Simulation summary

r2SCAN gives tetragonal Zr4Ag [No. 139] a volume of 21.9 Å3/atom.
LDA predicts that hexagonal Ti4AuSiN2 [No. 187] has a volume of 12.2 Å3/atom.